Simulation summary

Task: estimate the DFT (r2SCAN) result for V_O–H complex near the a-Hf0.5Zr0.5O2/a-SiO2 interface (1.2 Å into the amorphous Hf0.5Zr0.5O2 from interface 1) (remark: one site in one model; a metastable level in HSE06; the passivant doesn't stay bonded at the defect; the same calculation in HSE06 missed its lab check).
Answer: (+2/+1) charge transition level above the VBM of amorphous Hf0.5Zr0.5O2 0.81 eV